Simulation summary

At the HSE06 on r2SCAN geometries level, an In atom (bonded to 5 O; 3.68 Å from the defect) at interstitial H (charge +1; as a hydroxyl; nearest metals Zn at 2.5 Å, Zn at 2.5 Å, In at 2.6 Å, In at 2.8 Å and In at 3.1 Å) in amorphous InGaZnO4 (remark: such values missed their lab check, which had only other elements; a learned potential made the glass; includes a lasting rearrangement of the glass; the sign means little, as η is near 1) shows a quadrupole coupling constant C_Q of ¹¹⁵In of 230 MHz.